- monoclinic TaNb<sub>3</sub>As<sub>4</sub>Se<sub>4</sub> (#5): HSE (remark: doubtful: the cell and its end members may not have kept one structure) energy of mixing from TaAsSe and NbAsSe in the Immm structure -1.023 meV/atom
- (10-11) rhombohedral Sc<sub>4</sub>Ir<sub>2</sub>Rh surface (#166), 7.6 Å slab: r²SCAN density of states within about 0.2 eV of the Fermi level 0.679 states/eV per atom
- tetragonal ZrAg<sub>5</sub> (#123), Mg-for-Ag substitution (site 3 of 3), on 1 of 20 sublattice sites: GGA-PBEsol substitution energy -0.2 eV
- trigonal Ni<sub>3</sub>Au<sub>3</sub>InSn<sub>5</sub> (#156), neutral Au vacancy (site 1 of 3), 36-atom host supercell: rev-vdW-DF2 density of states within about 0.4 eV of the Fermi level 0.476 states/eV per atom
- VHf2S6 (P-31m): rVV10 theoretical band gap 0.0 eV
- MgHfZn2 (Fm-3m), Au substituting for Zn, 1 in 16: PET-OMAD-S (machine-learned potential) substitution energy -0.9 eV
- monoclinic PdCu<sub>5</sub>Zn<sub>6</sub> (#12), In-for-Zn substitution (next to 6 Cu, 2 Pd and 4 Zn), on 1 of 18 sublattice sites: r²SCAN (remark: doubtful: it relaxed to a cell whose proportions differ from the given one's by over 8%) density of states within about 0.4 eV of the Fermi level 0.248 states/eV per atom
- (100) orthorhombic Nb<sub>2</sub>WTiO<sub>8</sub> surface (#65), 6.8 Å slab: HSE (remark: doubtful: it includes the strain energy of another functional's geometry) surface energy 0.8 J/m²